Computed values

| Crystal | Case | Theory | Remark | Result |
|---|---|---|---|---|
| underdense amorphous InGaZnO$_{4}$ of density 5.53 g/cm³ | O atom (bonded to 1 In and 2 Ga; 2.95 Å from the defect) at interstitial H (charge -1; as H on metal; nearest metals Ga at 1.6 Å, Zn at 1.7 Å, Ga at 3.1 Å, Ga at 3.1 Å and Ga at 3.1 Å) | LAK on r2SCAN geometries | such values missed their lab check; a learned potential made the glass; usually not the lowest form at this charge | quadrupole coupling C_Q of ¹⁷O 5.48 MHz |
| amorphous In-Ga-Zn-O (In:Ga:Zn = 4:2:3) | O atom (bonded to 2 In and 1 Ga; 2.88 Å from the defect) at an O vacancy holding two H (charge 0; as two H on metals; the missing O was bonded to 3 In; nearest metals In at 2.0 Å, In at 2.2 Å, In at 2.3 Å, Ga at 3.0 Å and Zn at 3.1 Å) | r²SCAN | such values missed their lab check; a learned potential made the glass | quadrupole coupling C_Q of ¹⁷O 4.53 MHz; field-gradient asymmetry η 0.78 |
| amorphous In-Ga-Zn-O (In:Ga:Zn = 3:1:2) | O atom (bonded to 1 In, 1 Ga and 1 Zn at 1.83 to 2.04 Å), melt-quench model no. 5, without defects | LAK on r2SCAN geometries | such values missed their lab check; a learned potential made the glass | quadrupole coupling C_Q of ¹⁷O 3.67 MHz |